Zn3BeTe4 [I-42m], Zn on Te's site
functional: DD-RSH-CAM
charge-state transition level (−/2−) referenced to the VBM: 2.16 eV
charge-state transition level (−/2−) under the CBM: 0.98 eV